V_O–H complex near the o-HfO$_2$(100)/a-SiO$_2$ interface, 0.7 Å from interface 1, on the orthorhombic HfO$_2$ side by HSE06 hybrid DFT (remark: one site in one model; not checked against measurements) => binding energy (positive if bound) relative to interstitial H 6.1 Å into the orthorhombic HfO2 (Fermi level at the CBM of orthorhombic HfO2) -0.03 eV
OsAl (space group Pm$\bar{3}$m, #221), vacancy-mediated Cd diffusion, Os-substitutional, in a pair with V_Os, rich limits at Δμ$_i$ = 0 or zero vacancy formation energy, whichever is reached first, without other compounds by RPBE on r²SCAN geometries (remark: the same calculation in r2SCAN missed its lab check; an upper bound; diffusion in real samples may be far faster) => activation energy for diffusion including vacancy formation in the osmium-rich limit 3.86 eV, activation energy for diffusion including vacancy formation in the aluminum-rich limit 3.14 eV
Mg atom inserted into amorphous HfO$_2$, q = +2 e, averaged over the simulation cells by r2SCAN meta-GGA (remark: not checked against measurements; a learned potential made the glass; a lower path may be missing) => energy barrier to migrate 10 Å from the most stable site 2.83 eV
solid Zr2(C6H15NSi)2(NMe2)4 (C6H15NSi has SMILES CC[Si]([N-2])(CC)CC), molecular crystal, space group P21/c, 2 formula units per primitive cell, hypothetical packing copied from the Ti analogue by rev-vdW-DF2 => average length of the Zr–N bonds 2.070 Å, mean bridged Zr-Zr distance 3.089 Å, shortest C···H contact between neighbouring molecules 2.68 Å, min. intermol. H-H dist. 2.15 Å, min. intermol. C-C dist. 3.64 Å